DFT results

Crystal; Space group; Theory; Result
Pd2Cu5Be5; P-3m1, No. 164; r2SCAN meta-GGA; "width of the photon-energy interval showing hyperbolic behaviour 0.00 eV; C* 16; lightness in CIE L*a*b* colour space 91; red–green coordinate a* 3; colour coordinate b* 16; lowest principal plasma energy 7.85 eV"
Ca4O3; R-3m, No. 166; r2SCAN meta-GGA; "width of the photon-energy interval showing hyperbolic behaviour 0.00 eV; C* 12; lightness in CIE L*a*b* colour space 36; red–green coordinate a* 12; colour coordinate b* 0.0; solar absorptance of a flat surface 75 %"
Hf2CN; R-3m, No. 166; r2SCAN meta-GGA; "width of the photon-energy interval showing hyperbolic behaviour 0.00 eV; C* 33; lightness in CIE L*a*b* colour space 64; red–green coordinate a* 19; colour coordinate b* 26; lowest principal plasma energy 6.64 eV"
CuAlOSe; P4/nmm, No. 129; r2SCAN meta-GGA; "width of the photon-energy interval showing hyperbolic behaviour 0.11 eV; C* 4; lightness in CIE L*a*b* colour space 68; red–green coordinate a* 1; colour coordinate b* -4; lowest principal plasma energy 0.99 eV"
SnBi6Sb2Se; C2, No. 5; r2SCAN+rVV10; "width of the photon-energy interval showing hyperbolic behaviour 0.14 eV; C* 1; lightness in CIE L*a*b* colour space 92; red–green coordinate a* 0.00; colour coordinate b* 0.0; solar absorptance of a flat surface 22 %"
Mg5Tl2Ga; I4/mcm; r2SCAN meta-GGA; "width of the photon-energy interval showing hyperbolic behaviour 0.00 eV; C* 1; lightness in CIE L*a*b* colour space 92; red–green coordinate a* 0.00; colour coordinate b* 1; lowest principal plasma energy 5.27 eV"
ErSiS; P3m1; r2SCAN meta-GGA; "width of the photon-energy interval showing hyperbolic behaviour 0.00 eV; C* 25; lightness in CIE L*a*b* colour space 53; red–green coordinate a* 24; colour coordinate b* 3; lowest principal plasma energy 1.14 eV"
TiW2Re; F-43m; r2SCAN meta-GGA; "width of the photon-energy interval showing hyperbolic behaviour 0.00 eV; C* 2; lightness in CIE L*a*b* colour space 78; red–green coordinate a* 0.00; colour coordinate b* 2; lowest principal plasma energy 6.26 eV"
lanthanum disilicide; P6/mmm, No. 191; r2SCAN meta-GGA; "width of the photon-energy interval showing hyperbolic behaviour 0.00 eV; C* 5; lightness in CIE L*a*b* colour space 82; red–green coordinate a* -1; colour coordinate b* 5; lowest principal plasma energy 4.27 eV"
Ge2Se3; R-3m, No. 166; r2SCAN meta-GGA; "width of the photon-energy interval showing hyperbolic behaviour 0.00 eV; C* 4; lightness in CIE L*a*b* colour space 70; red–green coordinate a* 0.00; colour coordinate b* 4; lowest principal plasma energy 3.56 eV"
Ca2LaY5Te8; C2/m, No. 12; r2SCAN+rVV10; "width of the photon-energy interval showing hyperbolic behaviour 0.00 eV; C* 22; lightness in CIE L*a*b* colour space 41; red–green coordinate a* 21; colour coordinate b* -8; lowest principal plasma energy 3.96 eV"
pyrochlore Y2V2O7; -; r2SCAN meta-GGA; "width of the photon-energy interval showing hyperbolic behaviour 0.00 eV; C* 4; lightness in CIE L*a*b* colour space 55; red–green coordinate a* -3; colour coordinate b* -2; solar absorptance of a flat surface 79 %"
Ba7LaSi16; P-3m1; r2SCAN+rVV10; "width of the photon-energy interval showing hyperbolic behaviour 0.00 eV; C* 2; lightness in CIE L*a*b* colour space 71; red–green coordinate a* 0.00; colour coordinate b* 2; lowest principal plasma energy 2.57 eV"
ScGa2Al; P4/mmm; r2SCAN meta-GGA; "width of the photon-energy interval showing hyperbolic behaviour 0.00 eV; C* 4; lightness in CIE L*a*b* colour space 86; red–green coordinate a* -3; colour coordinate b* -1; lowest principal plasma energy 6.41 eV"
Rb3Au4; Cmcm, No. 63; r2SCAN meta-GGA; "width of the photon-energy interval showing hyperbolic behaviour 0.00 eV; C* 6; lightness in CIE L*a*b* colour space 69; red–green coordinate a* -5; colour coordinate b* 3; lowest principal plasma energy 1.91 eV"
Ca2MgPd2; Immm, No. 71; r2SCAN meta-GGA; "width of the photon-energy interval showing hyperbolic behaviour 0.00 eV; C* 12; lightness in CIE L*a*b* colour space 79; red–green coordinate a* 9; colour coordinate b* 7; lowest principal plasma energy 4.57 eV"
FeCo6Ga5; Cmmm, No. 65; r2SCAN meta-GGA; "width of the photon-energy interval showing hyperbolic behaviour 0.00 eV; C* 3; lightness in CIE L*a*b* colour space 79; red–green coordinate a* -1; colour coordinate b* 3; lowest principal plasma energy 1.28 eV"
rhodium monotelluride; R-3m, No. 166; r2SCAN meta-GGA; "width of the photon-energy interval showing hyperbolic behaviour 0.00 eV; C* 3; lightness in CIE L*a*b* colour space 83; red–green coordinate a* -2; colour coordinate b* 3; lowest principal plasma energy 3.40 eV"
SrTa4O8; Cm, No. 8; r2SCAN meta-GGA; "width of the photon-energy interval showing hyperbolic behaviour 0.16 eV; C* 9; lightness in CIE L*a*b* colour space 46; red–green coordinate a* 2; colour coordinate b* -9; lowest principal plasma energy 1.29 eV"
Co2NiSi6; P-3m1, No. 164; r2SCAN meta-GGA; "width of the photon-energy interval showing hyperbolic behaviour 0.00 eV; C* 12; lightness in CIE L*a*b* colour space 63; red–green coordinate a* 0.00; colour coordinate b* -12; lowest principal plasma energy 5.26 eV"
TaW2Si4N9; P3m1, No. 156; r2SCAN meta-GGA; "width of the photon-energy interval showing hyperbolic behaviour 0.00 eV; C* 4; lightness in CIE L*a*b* colour space 59; red–green coordinate a* -3; colour coordinate b* -1; solar absorptance of a flat surface 75 %"
CsBaLaTe7; Cmcm; r2SCAN meta-GGA; "width of the photon-energy interval showing hyperbolic behaviour 2.39 eV; C* 23; lightness in CIE L*a*b* colour space 83; red–green coordinate a* -4; colour coordinate b* 22; lowest principal plasma energy 0.01 eV"
LiPt2Ga4; R-3m, No. 166; r2SCAN meta-GGA; "width of the photon-energy interval showing hyperbolic behaviour 0.00 eV; C* 21; lightness in CIE L*a*b* colour space 79; red–green coordinate a* 8; colour coordinate b* 19; lowest principal plasma energy 7.75 eV"
Y9Sn4S10; Cmmm, No. 65; r2SCAN meta-GGA; "width of the photon-energy interval showing hyperbolic behaviour 0.71 eV; C* 14; lightness in CIE L*a*b* colour space 62; red–green coordinate a* 5; colour coordinate b* 13; lowest principal plasma energy 0.75 eV"
AlTi4Si2N8; R-3m; r2SCAN meta-GGA; "width of the photon-energy interval showing hyperbolic behaviour 0.81 eV; C* 26; lightness in CIE L*a*b* colour space 62; red–green coordinate a* -5; colour coordinate b* 26; lowest principal plasma energy 0.10 eV"
Zn2GaAl3; P-3m1; r2SCAN meta-GGA; "width of the photon-energy interval showing hyperbolic behaviour 0.00 eV; C* 1; lightness in CIE L*a*b* colour space 96; red–green coordinate a* -1; colour coordinate b* 0.0; lowest principal plasma energy 10.41 eV"
SrY3Te4; P6_3mc, No. 186; r2SCAN meta-GGA; "width of the photon-energy interval showing hyperbolic behaviour 0.00 eV; C* 27; lightness in CIE L*a*b* colour space 48; red–green coordinate a* 27; colour coordinate b* 5; lowest principal plasma energy 2.08 eV"
Cr3SnS8; R-3m; r2SCAN meta-GGA; "width of the photon-energy interval showing hyperbolic behaviour 0.00 eV; C* 9; lightness in CIE L*a*b* colour space 57; red–green coordinate a* 2; colour coordinate b* -9; lowest principal plasma energy 1.55 eV"
MgAl5; P63/mmc; r2SCAN meta-GGA; "width of the photon-energy interval showing hyperbolic behaviour 0.00 eV; C* 1; lightness in CIE L*a*b* colour space 96; red–green coordinate a* 0.00; colour coordinate b* 1; lowest principal plasma energy 8.94 eV"
MgPd4Al3; I4/mmm, No. 139; r2SCAN meta-GGA; "width of the photon-energy interval showing hyperbolic behaviour 0.00 eV; C* 46; lightness in CIE L*a*b* colour space 82; red–green coordinate a* 9; colour coordinate b* 45; lowest principal plasma energy 7.65 eV"
Pd4ZnAl3; R3; r2SCAN meta-GGA; "width of the photon-energy interval showing hyperbolic behaviour 0.00 eV; C* 13; lightness in CIE L*a*b* colour space 78; red–green coordinate a* 2; colour coordinate b* 13; lowest principal plasma energy 5.57 eV"
CaAuGa; Pnma, No. 62; r2SCAN meta-GGA; "width of the photon-energy interval showing hyperbolic behaviour 0.00 eV; C* 5; lightness in CIE L*a*b* colour space 78; red–green coordinate a* -2; colour coordinate b* -4; lowest principal plasma energy 3.23 eV"